Simulation summary

Task: estimate the hybrid DFT (HSE06) result for GeSe₂ (space group Pa3̄).
Answer: mean atomic volume 25.4 Å³/atom